Q: What does DFT-PBEsol give for NaFe<sub>2</sub>BiO<sub>6</sub> (#146)?
A: The total magnetic moment per atom is 0.64 Bohr magnetons per atom.